formula; symmetry; functional; heat of formation [eV per atom]
orthorhombic La2CoIr; Amm2, no. 38; DFT-r2SCAN; -0.3
monoclinic FrLiSO3·2H2O; Cm, no. 8; DFT-r2SCAN; -1.5
tetragonal La5Au2Sn; I4/mcm, no. 140; DFT-r2SCAN; -0.7
orthorhombic Sr3Ag3Zn8; Immm, no. 71; DFT-r2SCAN; -0.2
MgCu5Au7; Imm2; DFT-r2SCAN; -0.1
monoclinic C4H7KO6; Cc, no. 9; r2SCAN+rVV10; -1.0
orthorhombic Li2Tm3Ge3; Cmcm, no. 63; DFT-r2SCAN; -0.8
hexagonal CaPt2Al; P6_3/mmc, no. 194; DFT-r2SCAN; -1.0
rhombohedral Mg6RuZn12; R-3, no. 148; DFT-r2SCAN; -0.1
Pd3IrTe8; C2/m; r2SCAN+rVV10; -0.3
orthorhombic Tl2MgO4; Imma, no. 74; DFT-r2SCAN; -1.4
orthorhombic YNiZn2; Cmcm, no. 63; DFT-r2SCAN; -0.4
triclinic Cu2Co(AsO4)2; P-1, no. 2; r2SCAN+U; -1.2
tetragonal Ca2Cu4GeP3; P-4m2, no. 115; DFT-r2SCAN; -0.6
Y3PdPt2InSn2; Amm2; DFT-r2SCAN; -1.1
RaYAgSe3; Cmcm; r2SCAN+rVV10; -1.8